First-principles data

Formula  Symmetry  Case  Method  avg. NN distance rNN [Å]  d_avg (Ti site to first-shell neighbours) [Å]
Cu2Ti3  I4/mmm  with the lattice vectors of Zr3Cu2  r2SCAN meta-GGA  2.816  3.078